| Compound | Space group | Theory | Magnetization M [Bohr magnetons per atom] |
|---|---|---|---|
| Co-Mg compound Co₂Mg₃ | P3̄m1 | DFT-HSE06 | 0.62 |
| A-type terbium(III) oxide | - | OFR2 | 2.40 |